Task: estimate the PBEsol on HSE06 geometries result for the model's 16 Ga atoms bonded to two As and two P in the GaAs in a stack of fully strained In$_{0.5}$Ga$_{0.5}$P on (001) GaAs (remark: atoms' shifts narrowly missed their lab check; one small model of the interface; the alloy is an ordered stand-in).
Answer: mean initial-state Ga 2p binding energy shift relative to the average in the GaAs interior 0.03 eV, lowest initial-state contribution to the gallium 2p chemical shift from the mean peak position inside the GaAs 0.01 eV and maximum Ga 2p BE shift in the initial-state approximation, referenced to the mean BE inside the GaAs 0.06 eV

Q: What does PBEsol on HSE06 geometries give for the model's 2 Ga atoms bonded to three N and one H in the GaN in a stack of Si3N4 on the polar faces of GaN (remark: atoms' shifts narrowly missed their lab check; one small model of the interface)?
A: The mean initial-state Ga 2p binding energy shift relative to the average in the GaN interior is 0.00 eV, the lowest initial-state contribution to the gallium 2p chemical shift from the mean peak position inside the GaN is -0.03 eV and the maximum Ga 2p BE shift in the initial-state approximation, referenced to the mean BE inside the GaN is 0.03 eV.

Q: What does PBEsol on HSE06 geometries give for the model's 40 Ga atoms bonded to four As in the GaAs in a stack of Ga-terminated GaAs(001) capped with Al$_{2}$O$_{3}$ (remark: atoms' shifts narrowly missed their lab check; one small model of the interface)?
A: The mean initial-state Ga 2p binding energy shift relative to the average in the GaAs interior is 0.00 eV, the lowest initial-state contribution to the gallium 2p chemical shift from the mean peak position inside the GaAs is -0.12 eV and the maximum Ga 2p BE shift in the initial-state approximation, referenced to the mean BE inside the GaAs is 0.11 eV.

Q: What does PBEsol on HSE06 geometries give for the model's 9 Ga atoms bonded to four O in the amorphous InGaZnO4 in a stack of all-amorphous SiO$_{2}$-on-InGaZnO$_{4}$ stack (remark: atoms' shifts narrowly missed their lab check; one small model of the interface)?
A: The mean initial-state ΔBE(Ga 2p) relative to the a-InGaZnO$_{4}$ interior average is 0.06 eV, the minimum initial-state Ga 2p core-level shift relative to the mean line inside the amorphous InGaZnO$_{4}$ is -0.23 eV and the highest initial-state Ga 2p CLS from the average line in the interior of the amorphous InGaZnO$_{4}$ is 0.65 eV.

Task: estimate the PBEsol on HSE06 geometries result for the model's 29 Ga atoms bonded to four O in the β-Ga2O3 in a stack of amorphous SiO2 on β-Ga2O3(-201) (remark: atoms' shifts narrowly missed their lab check; one small model of the interface).
Answer: mean initial-state Ga 2p binding-energy shift (relative to the mean line inside the β-Ga2O3) 0.10 eV, lowest initial-state Ga 2p binding-energy shift (relative to the mean line inside the β-Ga2O3) -0.20 eV and highest initial-state Ga 2p binding-energy shift (relative to the mean line inside the β-Ga2O3) 0.48 eV

Q: What does PBEsol on HSE06 geometries give for the model's 14 Ga atoms bonded to three N and one O in the GaN in a stack of GaN(1-100)–SiO$_{2}$ interface structure (remark: atoms' shifts narrowly missed their lab check; one small model of the interface)?
A: The mean initial-state Ga 2p binding energy shift relative to the average in the GaN interior is -0.18 eV, the lowest initial-state contribution to the gallium 2p chemical shift from the mean peak position inside the GaN is -0.41 eV and the maximum Ga 2p BE shift in the initial-state approximation, referenced to the mean BE inside the GaN is 0.00 eV.